DFT results

Formula	Space group	Functional	K0 [GPa]
Pt3Pd2Zn4	P-3m1	PET-MAD-S 1.6 (machine-learned potential)	158
Sr2MgIn2	P4/mbm	PET-OMat-S (machine-learned potential)	26
YCu2Ga2	P4/nmm	DFT-LDA	117
MgZn7SeTe7	Pmm2	PET-OMat-S (machine-learned potential)	42
Sc6As2S	C2/m	r2SCAN meta-GGA	83
TiCu2	P63/mmc	PET-OMat-S (machine-learned potential)	123
Cu2CdSiS2Te2	Fmm2	PET-OMat-S (machine-learned potential)	55
La2Pd6B	P-3m1	SevenNet-0 (machine-learned potential)	102